Simulation summary

a (101̄1) grain boundary in Ru with interstitial C at site 3 and substitutional C at the loose site was studied in r2SCAN (our DFT code, on a learned potential's structure), where its area-specific resistance equals 1.010 fΩ m². a Σ17(410) grain boundary in Cu with substitutional C at the tight site was studied in LDA (SIESTA, unrelaxed, minimal basis), where its area-specific resistance equals 0.3742 fΩ m². a (101̄1) Ru GB with S solute in interstitial void 1 was studied in LDA (CP2K, on a learned potential's structure), where its area-specific resistance equals 0.6981 fΩ m². a Σ13(510) molybdenum grain boundary containing one vacancy at the small-volume site per 2-fold cell was studied in LDA (CP2K, on a learned potential's structure), where its area-specific resistance equals 0.8237 fΩ m². a Σ3(111) grain boundary in Ir with O for its roomy atom was studied in LDA (SIESTA, on a learned potential's structure, single-ζ), where its area-specific resistance equals 0.2441 fΩ m². the Σ7(123) tungsten bicrystal interface with oxygen incorporated interstitially at site 1 was studied in LDA (SIESTA, unrelaxed, minimal basis), where its area-specific resistance equals 0.5255 fΩ m². Within LDA (CP2K, unrelaxed, basis: double-ζ polarised), the Cu Σ17(410) GB with S substituted for Cu at the loose site is found to have an area-specific resistance of 0.5447 fΩ m². Within r2SCAN (CP2K, on a learned potential's structure), a Σ = 9 (114) CSL boundary in molybdenum containing S in interstitial void 1, C in interstitial void 3 and S in place of the tightly packed host atom is found to have an area-specific resistance of 1.648 fΩ m². Within LDA (CP2K, unrelaxed, basis: double-ζ polarised), a vacancy-containing Ru (202̄1) grain boundary (large-volume Ru site vacant) is found to have an area-specific resistance of 0.7518 fΩ m². Within LDA (SIESTA, on a learned potential's structure, single-ζ), Ru (101̄2) GB with S_i (site 1) + O_i (site 3) is found to have an area-specific resistance of 0.8656 fΩ m². Within r2SCAN (our DFT code, on a learned potential's structure), a Σ3(111) grain boundary in Mo with C at interstitial site 1 is found to have an area-specific resistance of 1.145 fΩ m². Within LDA (SIESTA, unrelaxed, basis: double-ζ polarised), a Σ3(112) grain boundary in Mo with O at interstitial site 3 is found to have an area-specific resistance of 0.9075 fΩ m². a (101̄1) GB in Ru with O substituting for Ru at the site of small Voronoi volume was studied in LDA (SIESTA, on a learned potential's structure, single-ζ), where its area-specific resistance equals 0.5334 fΩ m². Within LDA (SIESTA, on a learned potential's structure, single-ζ), the Σ9(221) iridium grain boundary containing an interstitial phosphorus impurity at position 1 is found to have an area-specific resistance of 0.6726 fΩ m². a Σ3(111) grain boundary in Mo with S at interstitial site 1 was studied in r2SCAN (our DFT code, on a learned potential's structure), where its area-specific resistance equals 1.071 fΩ m². Within LDA (CP2K, on a learned potential's structure), the Σ17(530) CSL boundary of Rh is found to have an area-specific resistance of 0.3957 fΩ m². Within r2SCAN (our DFT code, on a learned potential's structure, mesh ang: 36, transmission mesh ang: 180), the Ir Σ3(111) grain boundary with Si substituted at the loose site (2× supercell) is found to have an area-specific resistance of 0.7946 fΩ m². a (10-12) grain boundary in Ru with C in hole 2 and S for its tight atom was studied in LDA (CP2K, on a learned potential's structure), where its area-specific resistance equals 0.6541 fΩ m². Within r2SCAN (our DFT code), a Σ19(331) grain boundary in Co with N in hole 1 is found to have an area-specific resistance of 1.034 fΩ m². Within r2SCAN (CP2K, on a learned potential's structure, mesh ang: 28, transmission mesh ang: 130), a Σ5(310) molybdenum grain boundary with co-segregated oxygen at interstitial position 1, carbon at interstitial position 2 and sulfur at the tight substitutional position is found to have an area-specific resistance of 1.662 fΩ m². a Σ19(331) grain boundary in Cu with P for its roomy atom, in a 2-fold cell was studied in LDA (SIESTA, unrelaxed, basis: double-ζ polarised), where its area-specific resistance equals 0.3606 fΩ m². Within r2SCAN (CP2K, on a learned potential's structure), a Σ11(113) grain boundary in Cu with O in hole 1 and O in hole 2 is found to have an area-specific resistance of 1.427 fΩ m². the W Σ13(510) GB with segregated Si (interstitial site 1) and a host vacancy (loose site) was studied in r2SCAN (our DFT code, on a learned potential's structure, transmission mesh ang: 180), where its area-specific resistance equals 1.533 fΩ m². a Σ5(310) grain boundary in Cu with O for its roomy atom and S for its tight atom was studied in LDA (SIESTA, on a learned potential's structure, single-ζ), where its area-specific resistance equals 1.698 fΩ m².